Within MACE-MPA-0 (machine-learned potential), tetragonal BaSnO2Te (space group P4/mmm) is found to have a lowest optical phonon at the zone centre (negative if imaginary) of -111.7 cm⁻¹.